Computed values

1. tetragonal Ba4CdO5 in I4/mmm: SevenNet-0 (machine-learned potential) lowest zone-center optical phonon frequency (negative if imaginary) -162.1 cm^-1
2. Pd5AlI2, 2D sheet, -0.75% uniaxial strain in its plane, at right angles to a shortest lattice vector: MACE-MPA-0 (machine-learned potential) lowest zone-center optical phonon frequency (negative if imaginary) 55.08 cm^-1
3. cubic Ga4PN3 in P-43m, at 10 GPa: GFN1-xTB (tight binding) lowest zone-center optical phonon frequency (negative if imaginary) 94.24 cm^-1
4. tetragonal ZrVAl6 in P4/mmm: MACE-MPA-0 (machine-learned potential) lowest zone-center optical phonon frequency (negative if imaginary) 129.5 cm^-1
5. orthorhombic Ag2Cu2Al in Immm: EAM (force field) lowest zone-center optical phonon frequency (negative if imaginary) 55.15 cm^-1
6. SnZrS2Se2 in P-3m1: PET-OMat-S+D3(BJ) (machine-learned potential) lowest zone-center optical phonon frequency (negative if imaginary) 31.44 cm^-1
7. orthorhombic Li2CdSnS4 in Pmn21, +1.2% biaxial strain in the (001) plane: GGA-PBEsol lowest zone-center optical phonon frequency (negative if imaginary) 42.08 cm^-1, mean electronic dielectric constant ε∞ 5.123, long-wavelength refractive index n∞ averaged over polarisation directions 2.263
8. rhombohedral Na2HCl in R-3m, +1% biaxial strain in the (10-10) plane: PET-OMat-S+D3(BJ) (machine-learned potential) lowest zone-center optical phonon frequency (negative if imaginary) 130.1 cm^-1
9. trigonal HgTe in P3221: DFT-LDA (remark: doubtful: it relaxed to a cell whose proportions differ from the given one's by over 8%) lowest zone-center optical phonon frequency (negative if imaginary) 43.64 cm^-1
10. hexagonal LaCl3 in P63/m, -1.6% biaxial strain in the (0001) plane: GGA-PBEsol lowest zone-center optical phonon frequency (negative if imaginary) 83.35 cm^-1, mean electronic dielectric constant ε∞ 3.986, long-wavelength refractive index n∞ averaged over polarisation directions 1.996, ne − no 0.085; vs experiment: unstrained LaCl3 (hexagonal, P63/m): electronic permittivity = 3.71 (single crystal, in the basal plane, IR reststrahlen reflection fit), refractive index = 1.9
11. zincblende AlSb, -1.5% biaxial strain in the (001) plane: DFT-LDA lowest zone-center optical phonon frequency (negative if imaginary) 320.2 cm^-1, mean electronic dielectric constant ε∞ 11.70, long-wavelength refractive index n∞ averaged over polarisation directions 3.421; vs experiment: unstrained AlSb (F-43m): refractive index = 3.2 (optical region); unstrained AlSb (cubic, F-43m): electronic permittivity = 10.24
12. trigonal GePb2 in P-3m1: PET-OMat-S (machine-learned potential) lowest zone-center optical phonon frequency (negative if imaginary) 19.00 cm^-1